Simulation summary

formula  symmetry  system  method  remark  result
trirutile-type Bi2MgO6  -  point defect Re_Bi, 1 of 8 replaced  M06-SX  doubtful  total magnetization of the cell 0.250 μ_B; maximum site-projected spin moment 0.096 μ_B
Ge3Pt4SiTi4  R3m, #160  neutral point defect V_Ge (site 3 of 3), 36 atoms/cell  r²SCAN  -  total magnetization of the cell 2 μ_B; maximum site-projected spin moment 0.239 μ_B
CdSSeZn  P3m1, #156  point defect Cl_S (next to 4 Cd), Cl doping level: 25%  r2SCAN+rVV10  doubtful  total magnetization of the cell 0.156 μ_B; maximum site-projected spin moment 0.042 μ_B
tetragonal PbTiO3  P4mm  Fe substituting for Pb, 1 in 8  GGA-PBEsol  -  total magnetization of the cell 4 μ_B; maximum site-projected spin moment 3.320 μ_B
Zn2SiO4-V  Imma  Nb substituting for Si, 1 in 4  MS-B86bl  -  total magnetization of the cell 0.953 μ_B; maximum site-projected spin moment 0.663 μ_B
Al8As5PSb2  Pm, #6  neutral point defect Al_i, 48 atoms/cell  GGA-PBEsol  doubtful  total magnetization of the cell 0.122 μ_B; maximum site-projected spin moment 0.006 μ_B
Zn2VO4  Imma  Cu substituting for Zn (6-fold site), 1 in 8  r2SCAN+D3(BJ)  doubtful  total magnetization of the cell 3 μ_B; maximum site-projected spin moment 0.859 μ_B
Ba2OsHO6  Cm  neutral O vacancy (site 4 of 5), 30-atom cell  GGA-PBEsol  not the ground state; doubtful: the cell isn't fully relaxed  total magnetization of the cell 3 μ_B; maximum site-projected spin moment 1.051 μ_B
hexagonal chromium disilicide  -  point defect Au_Cr, 1 of 9 replaced  TASK  doubtful  total magnetization of the cell 0.998 μ_B; maximum site-projected spin moment 1.246 μ_B
Cs2Ga3  Fmmm, #69  neutral point defect V_Ga (4-fold site), 30 atoms/cell  GGA-PBEsol  doubtful  total magnetization of the cell 0.231 μ_B; maximum site-projected spin moment 0.027 μ_B
F6HgMn  R-3, #148  neutral point defect V_Mn, 32 atoms/cell  GGA-PBEsol  -  total magnetization of the cell 5 μ_B; maximum site-projected spin moment 2.127 μ_B
Mg6LaCu2  P4/mmm  Mn substituting for Cu, 25% Mn  PBEsol+SOC  -  total magnetization of the cell 3.371 μ_B; maximum site-projected spin moment 3.553 μ_B; largest magnitude of the atomic orbital moment μL 0.006 μ_B
MgCdZn2O4  Amm2  Ni substituting for Zn, 1 in 8  PBEsol+U  -  total magnetization of the cell 2 μ_B; maximum site-projected spin moment 1.752 μ_B
Ba2HfO6Zr  Fm-3m, #225  neutral point defect Hf_i, 40 atoms/cell  GGA-PBEsol  doubtful: the moment doesn't fit the electron count, so bands are partly filled on this k-mesh  total magnetization of the cell 1.778 μ_B; maximum site-projected spin moment 0.726 μ_B
anatase (titania)  -  point defect Zn_Ti, 1 of 10 replaced  GGA-PBEsol  -  total magnetization of the cell 2 μ_B; maximum site-projected spin moment 0.145 μ_B
AlGa3NP3  P3m1, #156  point defect Zn_Ga (next to 1 N), 1 of 12 replaced  HSE06  doubtful  total magnetization of the cell 0.000 μ_B; maximum site-projected spin moment 0.000 μ_B
CuHgF5  P-1  Cd substituting for Hg, 1 in 4  LDA  doubtful: the run may have ended in a false, metastable or unconverged electronic or spin state  total magnetization of the cell 0.002 μ_B; maximum site-projected spin moment 0.003 μ_B
β-aluminium titanate  Cmcm, #63  point defect Ru_Ti, Ru doping level: 16.7%  r²SCAN  -  total magnetization of the cell 2 μ_B
KO8S2V  R-3, #148  neutral point defect O_i, 36 atoms/cell  GGA-PBEsol  -  total magnetization of the cell 4 μ_B; maximum site-projected spin moment 1.345 μ_B
ordered Hf0.75Ti0.25O2  Pm, #6  point defect La_Hf (site 3 of 3), 1 of 12 replaced  WC  -  total magnetization of the cell 1 μ_B; maximum site-projected spin moment 0.457 μ_B
SeO2 (selenium(IV) oxide)  Pmc2_1, #26  point defect Al_Se (site 2 of 2), 1 of 8 replaced  MS0  -  total magnetization of the cell 0.999 μ_B; maximum site-projected spin moment 0.680 μ_B
BaBiBrCa  R-3m, #166  neutral point defect V_Ca, 32 atoms/cell  r²SCAN  -  total magnetization of the cell 2 μ_B; maximum site-projected spin moment 0.297 μ_B
Be3Se4Zn  P-43m, #215  point defect Ag_Zn, 1 of 8 replaced  LDA  doubtful  total magnetization of the cell 0.001 μ_B; maximum site-projected spin moment 0.000 μ_B
Si (silicon)  C2/m, #12  point defect Al_Si (site 1 of 4), Al doping level: 2.08%  r2SCAN+rVV10  doubtful  total magnetization of the cell 0.249 μ_B; maximum site-projected spin moment 0.022 μ_B